| crystal | symmetry | method | remark | top zone-centre optical mode [cm⁻¹] |
|---|---|---|---|---|
| SbSc$_2$Se | #166 | HSE | without LO-TO splitting | 237 |